First-principles data

Ta₇W₂ReSb₂ [P4̄m2] by r2SCAN+rVV10 => formation energy -0.11 eV per atom
ZrTi₂Nb₄In [P4/mmm] by r2SCAN => formation energy -0.09 eV per atom